DFT results

crystal  space group  system  method  remark  result
ordered In₀.₅Al₀.₅Sb  No. 31  -  DFT (r2SCAN)  without LO-TO splitting  highest optical phonon frequency at Γ 306 cm-1
Ta₄ZrNbW₂Co₄  No. 38  +0.75% biaxial strain in the (001) plane  DFT (r2SCAN)  -  d_max from Nb to its first coordination shell 3.232 Å; εzz (z normal to the (001) plane) -0.825 %
Cs2Cd2SSe2  C2/m  +2% biaxial strain in the (100) plane, other dimensions held  DFT-PBEsol  -  lowest Γ-point phonon frequency excluding acoustic modes (imaginary reported as negative) 23.23 cm-1
MgAuPtAl  No. 216  on the lattice of MgRhPtAl  DFT (r2SCAN)  -  electron-phonon coupling constant λ 0.412; electronic mean free path ℓ at 300 K 19.90 nm
indium vanadate-III  -  +0.75% shear strain between [010] and [001]  DFT (r2SCAN)  -  lowest Γ-point phonon frequency excluding acoustic modes (imaginary reported as negative) 107.6 cm-1
ZnNbPt₂  No. 123  on the lattice of MgNbPt2  hybrid DFT (HSE06)  without LO-TO splitting  highest optical phonon frequency at Γ 218 cm-1
CuAlSiSe₄  No. 82  -  HSE06+BSE  -  index of refraction at 589 nm (excitons included) 2.940
Nb8Cu2AlIn  P422  -  DFT-PBEsol  -  volume 17 A^3/atom
Sc₂In₃Ga₃N₈  No. 156  -  DFT-PBEsol  without LO-TO splitting  highest optical phonon frequency at Γ 687 cm-1
In₂Ga₃BP₆  No. 25  -  DFT (r2SCAN)  -  volume 20 A^3/atom
Pt3SSe2Te3  P3m1  +1% uniaxial strain along [1-100]  r2SCAN+D3(BJ)  -  average strain perpendicular to the loading direction -0.633 %
La₃GaO  No. 123  -  DFT-PBEsol  -  mean density of states in a window of roughly ±0.2 eV centred on EF 0.899 states/eV per atom; isotropic shear modulus μ (Hill approximation) 21.52 GPa; Hill-averaged Young's modulus 57.49 GPa; elastic constant C11 84.34 GPa; elastic constant C12 65.05 GPa; elastic constant C13 52.19 GPa
BeCd2Se3  Cc  -  DD-r2SCANH  -  theoretical band gap 2.7 eV
CrB-type niobium monoboride  -  -  DFT (LDA)  -  mean density of states in a window of roughly ±0.2 eV centred on EF 0.241 states/eV per atom; average Fermi velocity 5.802 10⁵ m/s
divanadium carbide  No. 162  -  hybrid DFT (HSE06)  -  mean density of states in a window of roughly ±0.2 eV centred on EF 0.317 states/eV per atom; isotropic shear modulus μ (Hill approximation) 133.9 GPa; Hill-averaged Young's modulus 347.2 GPa; elastic constant C11 449.8 GPa; elastic constant C12 208.0 GPa; elastic constant C13 184.3 GPa
VTiRh₆  No. 123  -  optB86b-vdW  -  theoretical band gap 0.0 eV